[r2SCAN] Mg2HgS3 (Fdd2), (010) surface, 12.1 Å film: electron affinity (EA) = 4.04 eV
[PBEsol] Nb4B2SnS (P-6m2), neutral B-on-S antisite, 32-atom cell (remark: doubtful: the average over energy may be far from the value at the Fermi level itself, and can even change the other way): density of states N(E) averaged over approximately EF ± 0.4 eV = 0.396 states/eV per atom
[BEEF-vdW] Mg2PdAu3Zn10 (Cm, monoclinic): calculated bandgap energy = 0.00 eV
[BLYP] Mo3Al8 (C2/m, monoclinic), substitutional vanadium on the Mo site (11-fold site), 1 in every 9 substituted (remark: doubtful: it includes the strain energy of another functional's geometry): substitution energy E_sub = 0.60 eV
[r²SCAN+rVV10] Ba2PbSrO4 (Cmmm, orthorhombic): average volume per atom = 19.1 Å3/atom
[PBEsol] TaNiAgAl (F-43m, cubic), substitutional Co on the Ni site, 1 in every 8 substituted: a-axis length = 6.183 Å, average bond length at the dopant site (8 nearest neighbors) = 2.654 Å, atomic volume change ΔΩ/Ω0 = -0.144 %
[r²SCAN+D3(BJ)] NaAgTeI6 (R3, rhombohedral): formation energy = -0.72 eV per atom
[OFR2] Hf3Ru2Ir (P4/mmm) (remark: doubtful: it includes the strain energy of another functional's geometry): formation energy = -0.85 eV per atom
[optPBE-vdW] Zn2GeSe4 (I-42d) (remark: doubtful: it includes the strain energy of another functional's geometry): formation energy = -0.39 eV per atom
[r²SCAN+SOC] CaZnPtGe2 (I-4m2, tetragonal), substitutional Sc on the Ca site, 1 in every 5 substituted (remark: doubtful: it includes the strain energy of another functional's geometry): substitution energy E_sub = 0.33 eV
[PBEsol] MgWRh2 (110) (P4/mmm, tetragonal), 4.0 Å thick film: density of states N(E) averaged over approximately EF ± 0.2 eV = 0.861 states/eV per atom
[rMS-RPBEl] Ta2Mo (110) (I4/mmm, tetragonal), 9.1 Å thick film: WF = 4.53 eV